Zr4InN2 (space group Cmcm) was studied in r²SCAN, where its nearest-neighbour Zr–N distance equals 2.27 Å and its nearest-neighbour Zr–In distance equals 2.85 Å. Within r²SCAN+rVV10, C16H16Np (space group P2_1/c) is found to have a nearest-neighbour C–H distance of 1.08 Å and a nearest-neighbour Np–C distance of 2.63 Å. Cs4USe4 (space group I-42m) was studied in r²SCAN+rVV10, where its nearest-neighbour U–Se distance equals 2.69 Å and its nearest-neighbour Cs–Se distance equals 3.60 Å. Sr3Ce2HfP6 (space group C2/m) was studied in r²SCAN+rVV10, where its nearest-neighbour Hf–P distance equals 2.70 Å, its nearest-neighbour Ce–P distance equals 2.84 Å and its nearest-neighbour Sr–P distance equals 3.04 Å. Pt7Ga2Sn (space group I4/mmm) was studied in r²SCAN, where its nearest-neighbour Pt–Ga distance equals 2.51 Å, its dNN(Pt–Pt) equals 2.83 Å and its nearest-neighbour Pt–Sn distance equals 2.83 Å. MnScBr6 (space group C2/m) was studied in r²SCAN+U+rVV10, where its nearest-neighbour Mn–Br distance equals 2.50 Å and its nearest-neighbour Sc–Br distance equals 2.58 Å. Within r²SCAN, Ca3RhSn (space group Fmmm) is found to have a dNN(Sn–Sn) of 2.80 Å and a nearest-neighbour Ca–Rh distance of 2.90 Å. Within r²SCAN, Y2Nb2Ge2C (space group I4/mmm) is found to have a nearest-neighbour Nb–C distance of 2.12 Å, a nearest-neighbour Y–C distance of 2.51 Å and a nearest-neighbour Nb–Ge distance of 2.88 Å. Within r²SCAN, Mn9Fe2N8 (space group C2/m) is found to have a nearest-neighbour Fe–N distance of 1.96 Å and a nearest-neighbour Mn–N distance of 1.98 Å. Within r²SCAN+rVV10, Ca2ZnBiAs (space group P2_1/m) is found to have a nearest-neighbour Zn–As distance of 2.34 Å, a nearest-neighbour Zn–Bi distance of 2.69 Å and a nearest-neighbour Ca–As distance of 2.86 Å. Within r²SCAN+rVV10, InGa4S7 (space group Pmn2_1) is found to have a nearest-neighbour Ga–S distance of 2.21 Å and a nearest-neighbour In–S distance of 2.60 Å. Within r²SCAN, MnNi14Cu (space group P4/mmm) is found to have a dNN(Ni–Ni) of 2.45 Å, a nearest-neighbour Mn–Ni distance of 2.48 Å and a nearest-neighbour Ni–Cu distance of 2.48 Å. Hf4AlC2N (space group P6_3/mmc) was studied in r²SCAN, where its nearest-neighbour Hf–C distance equals 2.26 Å, its nearest-neighbour Hf–N distance equals 2.31 Å and its nearest-neighbour Hf–Al distance equals 2.98 Å. Ag7AlF12 (space group P-1) was studied in r²SCAN, where its nearest-neighbour Al–F distance equals 1.81 Å and its nearest-neighbour Ag–F distance equals 2.12 Å. HfPt2Cu (space group Pmmn) was studied in r²SCAN, where its nearest-neighbour Hf–Pt distance equals 2.73 Å and its nearest-neighbour Pt–Cu distance equals 2.75 Å. EuSnI4 (space group P2/m) was studied in r²SCAN+rVV10, where its nearest-neighbour Sn–I distance equals 3.19 Å and its nearest-neighbour Eu–I distance equals 3.23 Å.